We ran r2SCAN ΔSCF on r2SCAN+rVV10 geometries on a surface Cu atom (bonded to 8 Cu, and to Cl of the adsorbate; 0.1 Å above the adsorbate-free surface's top heavy atom; one of 2 alike) beside intact adsorbed BCl3 on bare Cu(100) (coverage 0.99 per nm²) (remark: its lab check passed, but had no case like this) and found that its binding energy of the Cu 2p3/2 photoemission line (zero at the Fermi level, calibrated using one measured line) is 932.52 eV, its Cu 2p3/2 binding energy shift relative to the substrate peak is -0.28 eV, its Cu 2p3/2 BE shift from the substrate line (initial-state part only) is -0.60 eV and its final-state component of the Cu 2p3/2 CLS (referenced to the substrate line) is 0.32 eV.
We ran r2SCAN ΔSCF on r2SCAN+rVV10 geometries on a surface Cu atom (bonded to O, and to N of the adsorbate; 0.4 Å below the adsorbate-free surface's top heavy atom; one of 2 alike) beside intact adsorbed HfCp(NMe2)3 on bare Cu2O(111) (coverage 0.81 per nm²) (remark: its lab check passed, but had no case like this; another termination may be more stable; the surface is metastable, as it has a lower form; partly dissociated, with a bond stretched by over 18%; its calibration, in a metal, may not carry over; less sure for a transition metal in a compound) and found that its Cu 2p3/2 core-level binding energy (CLBE, from the surface's pre-adsorption vacuum level, aligned to one measured peak) is 937.61 eV.